DFT results

SevenNet-0 (machine-learned potential) gives trigonal Cd1 Hg3 Se8 Zn4 in No. 156 a lowest optical phonon frequency at Γ (imaginary shown as negative) of 14.39 cm⁻¹. vdW-DF predicts that monoclinic C2H6Cd in No. 14 (pressure: 1 GPa) has a me* of 0.85 m0.